Calculated properties

We ran DFT (r2SCAN) on Mg3Au4Ga7 (space group C2/m) and found that its free-carrier plasma energy without interband screening is 5.67 eV, its lowest bare plasma energy over all polarisations is 4.44 eV, its lowest-energy plasmon is 13.24 eV, its plasmonic figure of merit −ε′/ε″ at 633 nm is 0.71, its αs (opaque sample) is 23 % and its visible transmittance T_vis at a film thickness of 10 nm is 14 %.
When Ba4SI4 (space group C2/m) is calculated with r2SCAN+rVV10, the free-carrier plasma energy without interband screening is 2.24 eV, the lowest bare plasma energy over all polarisations is 1.29 eV, the lowest-energy plasmon is 1.62 eV, the width Δ(ħω) of the transparency band above the plasmon is 2.70 eV, the αs (opaque sample) is 72 % and the visible transmittance T_vis at a film thickness of 10 nm is 92 %.